According to Boltzmann equation in PET-MAD, on a structure that the potential relaxed and DFT didn't, tetragonal RbMg4As3 in #123 (temperature: 300) has a Tr(κ_L)/3 at 300 K (BTE, ML interatomic potential) of 2.48 W/(m·K), a maximum directional lattice thermal conductivity κ_lat at T = 300 K (BTE with MLIP force constants) of 3.33 W/(m·K), a lattice thermal conductivity along the least conductive direction at 300 K (BTE, machine-learned potential) of 0.78 W/(m·K), a max/min LTC anisotropy at 300 K (MLIP-BTE) of 4.28, an isotropic average of κ_l at 300 K in the absence of isotopic disorder (MLFF-based Boltzmann transport calculation) of 2.55 W/(m·K) and a mode-averaged relative phonon linewidth ⟨Γ/ω⟩ (MLFF + BTE, 300 K) of 2.27 %.